{"formula": "Sc2GeSe4", "sg": "P-1", "xc": "PET-OMat-S (machine-learned potential)", "formation energy per atom [eV atom⁻¹]": -1.2}
{"formula": "triclinic C₆H₆Br₂N₂O", "sg": "P-1", "xc": "rVV10", "formation energy per atom [eV atom⁻¹]": -0.3}
{"formula": "monoclinic Co-Ni-Cu-Al compound CoNi₂Cu₃Al₆", "sg": "Pm", "xc": "MACE-MPA-0 (machine-learned potential)", "formation energy per atom [eV atom⁻¹]": -0.4}
{"formula": "monoclinic Li-Au compound Li₃Au₈", "sg": "C2/m", "xc": "GGA-PBEsol", "formation energy per atom [eV atom⁻¹]": -0.4}